{"compound": "SrZn4Si3", "space_group": "P4/mmm", "method": "r2SCAN meta-GGA", "ρλ along the worst axis [×10⁻¹⁶ Ω m²]": 26.6}
{"compound": "CaY2Cu3", "space_group": "P4/mmm", "method": "r2SCAN meta-GGA", "4d-projected electron count per Y site in the occupied bands": 2.4, "occupied Y 4d band center relative to the Fermi level [eV]": -1.94, "3d-projected electron count per Cu site in the occupied bands": 9.7, "occupied Cu 3d band center relative to the Fermi level [eV]": -3.06}
{"compound": "Sr2YHfO6", "space_group": "P21/c", "method": "r2SCAN meta-GGA", "elastic constant C11 [GPa]": 205, "elastic constant C12 [GPa]": 99.9, "elastic constant C13 [GPa]": 86.0, "elastic constant C22 [GPa]": 212, "elastic constant C23 [GPa]": 80.2, "elastic constant C33 [GPa]": 212}
{"compound": "barium hexaboride", "space_group": "Pm-3m", "method": "r2SCAN meta-GGA", "real part ε_1 of the complex permittivity for 633 nm light": 12, "imaginary part of the dielectric constant at a wavelength of 633 nm": 3.0}
{"compound": "NdIrP", "space_group": "I41md", "method": "r2SCAN meta-GGA", "remark": "4f levels left out", "calculated VBM–CBM gap [eV]": 0.00}
{"compound": "Rb4PoO", "space_group": "Cmcm", "method": "r²SCAN+rVV10", "nearest-neighbour bond length d(Rb–O) [angstrom]": 2.55, "nearest-neighbour bond length d(Rb–Po) [angstrom]": 3.75}
{"compound": "TaNb12Rh3", "space_group": "Pmmm", "method": "r2SCAN meta-GGA", "reflectance at 450 nm [%]": 65, "reflectance at 550 nm [%]": 67, "reflectance at 633 nm [%]": 67, "reflectance at 650 nm [%]": 67}
{"compound": "Zr2As2TeSe", "space_group": "Imm2", "method": "r2SCAN meta-GGA", "elastic constant C11 [GPa]": 157, "elastic constant C12 [GPa]": 29.8, "elastic constant C13 [GPa]": 61.0, "elastic constant C22 [GPa]": 231, "elastic constant C23 [GPa]": 52.9, "elastic constant C33 [GPa]": 166}
{"compound": "Y3Rh4In7", "space_group": "C2/m", "method": "r2SCAN meta-GGA", "real part ε_1 of the complex permittivity for 633 nm light": -6.3, "imaginary part of the dielectric constant at a wavelength of 633 nm": 19}
{"compound": "Y3GaO", "space_group": "Pm-3m", "method": "r2SCAN meta-GGA", "Y 4d PDOS at E_F (states/eV/Y atom)": 0.81, "Ga 4s PDOS at E_F (states/eV/Ga atom)": 0.005, "Ga 4p PDOS at E_F (states/eV/Ga atom)": 0.049, "O 2p PDOS at E_F (states/eV/O atom)": 0.061}
{"compound": "Au8GaGe2", "space_group": "P2/m", "method": "r2SCAN meta-GGA", "ω_p [eV]": 5.94, "rms electron group velocity at E_F [×10⁵ m/s]": 8.97, "electrical resistivity times electron MFP [×10⁻¹⁶ Ω m²]": 13.2, "minimum plasma frequency [eV]": 5.65, "maximum plasma frequency [eV]": 6.10, "electrical resistivity times electron mean free path (ρ·λ) for transport along the best axis [×10⁻¹⁶ Ω m²]": 12.5}
{"compound": "Rb2NbSBr5", "space_group": "I4mm", "method": "r²SCAN+rVV10", "bromine 4p band centre (filled states only, valence band top at zero) [eV]": -1.86}
{"compound": "Mg4NiPt2", "space_group": "R-3m", "method": "r2SCAN meta-GGA", "reflectance at 450 nm [%]": 60, "reflectance at 550 nm [%]": 56, "reflectance at 633 nm [%]": 63, "reflectance at 650 nm [%]": 66}
{"compound": "HfNbO4", "space_group": "Cmmm", "method": "HSE06 hybrid DFT", "size of the largest magnetic moment inside any niobium atomic sphere [Bohr magnetons]": 0.50}
{"compound": "Ca6Ag3Zn", "space_group": "P21/m", "method": "r2SCAN meta-GGA", "4d-projected electron count per Ag site in the occupied bands": 9.9, "occupied Ag 4d band center relative to the Fermi level [eV]": -5.17, "3d-projected electron count per Zn site in the occupied bands": 10, "occupied Zn 3d band center relative to the Fermi level [eV]": -7.33}
{"compound": "BaCuZn", "space_group": "P63/mmc", "method": "r2SCAN meta-GGA", "ε″ (interband, 3 eV)": 5.0, "ε″ (interband, 5 eV)": 2.2}